At the ωB97M-V/SMD//B3LYP-D4 level, the aqueous cleavage of the P-O bond of PO(OH)2-OSi(OH)3 (a cluster model of phosphosilicate glass) by water (3 further explicit waters, in pure water, associative path) (remark: this method missed its lab check) shows an electronic energy of the post-reaction complex with respect to the separated reactants of -71.8 kJ/mol.
At the harmonic transition-state theory on optB88-vdW//rev-vdW-DF2 level, the reaction Ru(Me-amd)2(CO)2* → Ru(Me-amd)2(CO)* + CO* on Ru(0001) precovered with 5.7 CO per nm² (1.59 nm² cell, Me-amd: N,N'-dimethylacetamidinate) (remark: the same calculation in rev-vdW-DF2 missed its lab check on clean surfaces' barriers; may be too fast, as any rise to the separated fragments isn't counted) shows a decadic logarithm of the forward rate coefficient in s⁻¹ at 200 °C of 9.7, a decadic logarithm of the forward rate coefficient in s⁻¹ at 300 °C of 10.4, a decadic logarithm of the forward rate coefficient in s⁻¹ at 400 °C of 10.9 and a log₁₀ of the reaction probability per gas-surface collision at 300 °C, without blocking by the layer of 0.0.
At the r²SCAN+rVV10 level, the ligand transfer Cl* + HI → I* + HCl, which hands I to a top Cu atom (originally bonded to 3 Cl) on CuCl(110) (1.60 nm² cell) (remark: the whole slab distorted, so it may not be the real surface) shows a ZPE(TS) − ZPE(adsorbed state) of -0.03 eV, a ZPE(TS) − ZPE(separated reactants) of 0.01 eV, a zero-point vibrational energy correction to the adsorption energy before reaction of 0.03 eV and a zero-point correction to ΔE_r, non-interacting reactants to non-interacting products of 0.02 eV.
At the hybrid DFT (HSE06) level, V_O + H near the Al₂O₃/GaN(0001) interface (depth 4.8 Å in a-Al₂O₃ from interface 1 with the Ga face (0001) of GaN) (remark: one site in one model; one charge is only metastable; the glass itself may hold the carrier; includes a wider rearrangement of the stack; this method missed its lab check) shows a thermodynamic charge-state transition energy (+1/-1) from the valence band top of GaN of 3.46 eV.
According to DFT (r2SCAN), S migration by the vacancy mechanism in rhombohedral LaAlO3 (R-3c) (path: the lowest for long-range travel, on O's site, paired with a vacancy of O, charge +2) (remark: rough, as the host's stress is far from linear; a rival form or path lies close; an unconfirmed saddle; it may have changed its form; not checked against measurements) has a minimum hopping barrier among orientations at ε = +1% under uniaxial stress σ ∥ [100] of 1.226 eV.
At the HISS level, F replacing C paired with a C monovacancy in 4H-SiC (hk configuration on the C sublattice, M = 0 μB (q = +1) and 1 μB (q = 0), metastable geometry in the 0 charge state) (remark: it has rearranged away from the named sites; such values missed their lab check) shows an E_em^vert (e⁻ capture, initial q = +1) of 0.48 eV, an optical ionization energy (vertical) for electron detrapping from charge 0 of 1.54 eV, a vertical luminescence energy for valence-band hole capture, initial defect charge 0 of 2.14 eV and a vertical hole photoionization energy of the defect in charge state +1 of 3.20 eV.
At the DFT (r2SCAN) level, Hf on Y's site next to interstitial O in cubic Y2O3 (Ia-3) (charge -1, C1 symmetry, local vibrational mode: the 2nd highest of 3) (remark: its lab check passed, but had no case like this; may lie within the host's longitudinal optical band) shows a ν_harm of 638 cm-1, a ¹⁸O-labelled mode wavenumber in the harmonic approximation (label replacing the ¹⁶O of the defect) of 633 cm-1 and an ω_harm (¹⁶O → ¹⁸O at an O 2.49 Å from the defect O) of 632 cm-1.
According to PBEsol on HSE06 geometries, Zn replacing Ga paired with Li at an interstitial site in monoclinic Ga₂O₃ (charge +1, spin 1/2, on the Ga site with 4 O at a mean 1.84 Å, about C1 symmetry, nucleus: Ga with 4 O at 1.81 to 1.90 Å, 1.9 Å from the atom with the most spin) has a C_Q(⁶⁹Ga) of 25.2 MHz and an atomic spin population (Voronoi partitioning) of -0.002 electrons.
At the r²SCAN+rVV10 level, Ga-doped polar orthorhombic ZrO₂ (Pca2₁) with Ga on 6.25% of cation sites and charge-compensating vacancies on 1.56% of O sites (ε = -3% (biaxial), (001) film, Zr₃₀Ga₂O₆₃ SQS supercell, uniform P reversal along the tetragonal-mediated path) (remark: this method missed its lab check; real films switch at far lower fields) shows an intrinsic coercive field from max. dE/dP along the path, forward switching of 11.1 MV/cm and an intrinsic E_c from the steepest slope of the path (backward) of 7.2 MV/cm.
At the ωB97M-V/SMD//B3LYP-D4 with 12 explicit outer waters level, the displacement of one H₂O from [Cu(NO₃)₂(H₂O)₄] by NO₃⁻ to yield [Cu(NO₃)₃(H₂O)₃]⁻ in water (ligand, in any protonation state: nitrate) (remark: this method missed its lab check; the method's mean absolute error on like measurements is 2.5 log units) shows a log10 of the complex formation constant at 25 °C of 0.7 and a standard reaction free energy ΔG° at 25 °C of -3.8 kJ/mol.
At the B3LYP-D4/C-PCM level, the intermediate for Si-O bond breaking in SiO₂ wet etching by aqueous F⁻ (cluster model Si(OH)₂F-OSi(OH)₃) (no further explicit waters, etchant at 1 mol/L, associative path; at this point: adduct) shows a Si(central)–O(leaving) bond length of 1.669 angstrom.
According to DFT (r2SCAN), Pt on Al's site in InAl3As4 (P-43m) (an ordered alloy) (remark: the spin is unsure) has a N_unpaired (q = +1) of 0.0, a N_unpaired (q = 0) of 1, a N_unpaired (q = -2) of 1 and a Pt site-projected magnetic moment inside the PAW augmentation sphere, defect charge -2 of 0.36 Bohr magnetons.
At the DFT (r2SCAN) level, an O atom (bonded to 2 Ga and 1 Zn; 3.65 Å from the defect) at interstitial H (charge -1; as H on metal; nearest metals Zn at 1.7 Å, Ga at 1.7 Å, Ga at 2.6 Å, Ga at 2.6 Å and Ga at 3.3 Å) in amorphous Ga-Zn oxide (Ga:Zn = 5:1) (remark: such values missed their lab check; a learned potential made the glass; usually not the lowest form at this charge) shows a C_Q (e²qQ/h) of ¹⁷O of 5.10 MHz and a quadrupole asymmetry parameter η of 0.54.
At the r²SCAN+rVV10 level, Sb_4 cluster adsorbed on Ag(111) (most stable flat-lying geometry) shows a minimum intra-cluster Sb-Sb bond length of 2.92 angstrom, a shortest distance to a surface Ag atom of 2.85 angstrom, a Q_Bader of the cluster of 0.17 e, a μ_spin(cluster), Hirshfeld of 0.0 Bohr magnetons and a cluster adhesion energy referenced to the unrelaxed gas-phase cluster in its supported shape (positive means bound) of 5.69 eV.
According to r²SCAN+rVV10, Mg_1 on Au(100) has an adatom–Au bond length (shortest) at the most stable site of 2.63 angstrom, a z_ad − z_top(clean) at the lowest-energy site of 1.57 angstrom, a net Bader charge at the lowest-energy adsorption site of 1.45 e and an absolute Hirshfeld spin moment of the adatom at its most stable site of 0.00 Bohr magnetons.
According to LAK, interstitial O in a stack of monoclinic HfO₂(010) sandwiched between Mo(110) electrodes (in HfO₂ (monoclinic), d = 3.5 Å from the outer electrode plane at interface 1, 9.4x10^13 cm^-2) (remark: one site in one model; the defect moves or rebonds away from this site) has a Bader electrons gained by the electrode from the defect of -0.98 and an atoms-in-molecules (AIM) net charge on the oxygen atom of -1.37 e.
At the r²SCAN on r²SCAN+rVV10 geometries level, a P atom (bonded to 3 N, and to Cu of the surface) of intact adsorbed P(NMe2)3 on clean (111) surface of copper (adsorbed at a surface density of 1.14 × 10¹⁴ per cm²) shows a Bader effective charge of phosphorus in the ground state of 2.24 e, a final-state Bader charge of P, including the core-hole charge of 1.59 e and a gain in QTAIM electron population of the adsorbate due to the core hole (exaggerates the charge transfer) of 0.70.
According to rev-vdW-DF2, CH3OH adsorbed on Mo(110) precovered with 1.7 C6H6 per nm² (1.75 nm² cell) has a d(O_ads–Mo_surf), shortest of 2.32 angstrom, a C–H bond distance in the adsorbate of 1.10 angstrom, a C–O bond distance in the adsorbate of 1.45 angstrom and an O–H bond distance in the adsorbate of 0.99 angstrom.
According to harmonic transition-state theory on RPBE//rev-vdW-DF2, the surface step Ni(CH₂CHCH₂)₂(ads) → Ni(CH₂CHCH₂)(ads) + CH₂CHCH₂(ads) on Ni/Si-terminated NiSi(111) with a preadsorbed H coverage of 2.6 nm⁻² (surface cell area 1.16 nm²) (remark: the layer rearranges into a higher form than its reference, and a lower one may exist; may be too fast, as any rise to the separated fragments isn't counted) has a decadic logarithm of the forward rate coefficient in s⁻¹ at 200 °C of 6.8, a decadic logarithm of the forward rate coefficient in s⁻¹ at 300 °C of 7.8, a decadic logarithm of the forward rate coefficient in s⁻¹ at 400 °C of 8.5 and a log₁₀ of the reaction probability per gas-surface collision at 300 °C, without blocking by the layer of -5.3.
At the RPBE level, Al₃Ta (I4/mmm) (D0₂₂, ideal shear in the (001)[010] system, relaxed (other stresses zero)) (remark: not checked against measurements; in r2SCAN an instability sets in before the peak) shows an engineering shear strain γ_m corresponding to the stress maximum of 28 %.
According to G0W0@ωB97X-D3(BJ)//ωB97X-D3(BJ), gaseous GaMe(NHtBu) (name: (tert-butylamido)(methyl)gallium) (remark: not checked against measurements) has an ionization energy of occupied level 1, counted from the highest, degenerate levels grouped of 7.3 eV, an ionization energy of occupied level 2, counted from the highest, degenerate levels grouped of 8.6 eV, an ionization energy of occupied level 3, counted from the highest, degenerate levels grouped of 10.2 eV, an ionization energy of occupied level 4, counted from the highest, degenerate levels grouped of 10.7 eV, an ionization energy of occupied level 5, counted from the highest, degenerate levels grouped of 11.8 eV and an ionization energy of occupied level 6, counted from the highest, degenerate levels grouped of 12.0 eV.
According to DFT (r2SCAN), polar Pca2₁ HfO₂ with cation-site fractions of 6.25% Al and 6.25% Ta (+2% biaxial strain relative to the polar phase's (001) plane, lowest-energy orientation for this phase, one Hf₂₈Al₂Ta₂O₆₄ SQS cell) (remark: not checked against measurements) has a shortest edge length of the pseudo-cubic unit cell of 4.954 angstrom, a second-longest pseudocubic lattice parameter of 5.091 angstrom and a longest pseudocubic lattice parameter of 5.362 angstrom.
According to LAK on r²SCAN geometries, an O atom (bonded to 1 In and 2 Ga; 3.69 Å from the defect) at an O vacancy (charge +2; the missing O was bonded to 1 In and 2 Ga; nearest metals Ga at 2.0 Å, In at 2.6 Å, Zn at 2.8 Å, Ga at 2.8 Å and Ga at 3.2 Å) in low-density a-InGaZnO₄ (ρ = 5.24 g/cm³) (remark: such values missed their lab check; a learned potential made the glass; includes a lasting rearrangement of the glass) has a C_Q (e²qQ/h) of ¹⁷O of 4.84 MHz.
According to r²SCAN on HSE06 geometries, a substitutional Al impurity paired with a substitutional Te impurity in diamond cubic Si (charge 0, spin 1/2, about C3v symmetry, nucleus: Si with 4 Si at 2.36 Å, 4.26 Å from the atom with the most spin, mean of 3 alike) (remark: the cell is far too small for this state) has an atomic spin population (Voronoi partitioning) of 0.003 electrons.